DFT results

We ran SevenNet-0 (machine-learned potential) on La3Y3TaNbO14 [P1] and found that its cell volume per atom is 14 A^3/atom. When a sheet of WZrS4 (+1% uniaxial strain in its plane, at right angles to a shortest lattice vector) is calculated with PBE, the DOS within ~0.2 eV of E$_F$ is 0.568 states/eV per atom, the elastic strain energy is 0.751 meV atom⁻¹ and the uniaxial membrane stress (negative in compression) is 0.883 N/m. We ran rev-vdW-DF2 on Pb8SSe7 [Amm2] and found that its formation enthalpy is -0.6 eV/atom. When Au2PbP2 [Cmcm] is calculated with LAK, the computed band gap E$_g$ is 0.0 eV.